{"compound": "PdSeBr", "space_group": "C2/m", "method": "TASK", "CBM effective mass [mₑ]": 0.53}
{"compound": "Ga2AlP3", "space_group": "Cm", "system": "Cm ordering, 50% unlike pairs", "method": "PET-OMat-S (machine-learned potential)", "total energy minus that of the Cm configuration in which 44% of pairs are unlike [meV per atom]": 0.221}
{"compound": "TiMoIr4Ag2", "space_group": "P-4m2", "method": "r²SCAN", "ρ_calc [g/cc]": 15.63, "⟨dNN⟩ [angstrom]": 2.721, "lattice parameter along the a axis [angstrom]": 3.846, "c [angstrom]": 8.103, "mean bond length between the Ir site and its 12 nearest neighbours [angstrom]": 2.769}
{"compound": "HfTaNb2O8", "space_group": "C2/m", "method": "PET-OMat-S (machine-learned potential)", "bulk modulus B [GPa]": 206}
{"compound": "Ba2SeH2", "space_group": "I4/mmm", "method": "PBEsol", "V/N [A^3/atom]": 23}
{"compound": "ordered Cd0.2Hg0.8Se0.2Te0.8", "space_group": "Imm2", "method": "PET-OMAD-S (machine-learned potential)", "enthalpy of formation [eV per atom]": -0.2}
{"compound": "IrSn4", "space_group": "Ccce", "system": "(010) plane strained biaxially by -3.6%", "method": "r²SCAN", "maximum distance from Ir to its first-shell neighbors [angstrom]": 2.738, "strain perpendicular to the (010) plane [%]": 2.740}
{"compound": "Ba2LaRuO6", "space_group": "R-3", "system": "+3% uniaxial strain along [0001]", "method": "PBE0", "net spin moment [μB per atom]": 0.3}
{"compound": "chalcopyrite ZnSnN2", "method": "vdW-DF-C09", "remark": "doubtful: the gap is so narrow that the bands may be crossed or inverted", "calculated minimum vertical band gap [eV]": 0.059}
{"compound": "Ag3BrI2", "space_group": "Imm2", "method": "PBEsol", "directional harmonic mean hole mass ⟨1/mh*⟩⁻¹ [mₑ]": 0.401, "VRH shear modulus G [GPa]": 5.66, "E_Hill [GPa]": 16.10, "Poisson's ratio (Hill)": 0.423, "longitudinal acoustic velocity (polycrystalline average) [km/s]": 2.724}
{"compound": "ordered Si0.75Ge0.25C", "space_group": "Amm2", "method": "PBEsol", "calculated minimum vertical band gap [eV]": 2.459}
{"compound": "WRu3", "space_group": "Imm2", "system": "-3% [001] uniaxial strain", "method": "PBEsol", "V/N [A^3/atom]": 14}
{"compound": "Ti4CoCu8Al3", "space_group": "P4/mmm", "system": "(001) plane strained biaxially by +0.8%", "method": "PBEsol", "net spin moment [μB per atom]": 0.2}
{"compound": "CaCoF5", "space_group": "C2/m", "method": "AK13", "maximum local spin moment [Bohr magnetons]": 3.194}
{"compound": "Rb2SrCdAs2", "space_group": "P-4m2", "method": "PET-OMAD-S (machine-learned potential)", "VRH shear modulus G [GPa]": 12.02, "E_Hill [GPa]": 30.74, "second-order elastic constant C11 [GPa]": 42.03, "second-order elastic constant C12 [GPa]": 16.28, "second-order elastic constant C13 [GPa]": 14.37, "second-order elastic constant C33 [GPa]": 35.41}
{"compound": "MgIn2S4", "space_group": "R-3m", "method": "LDA", "enthalpy of formation [eV per atom]": -1.0}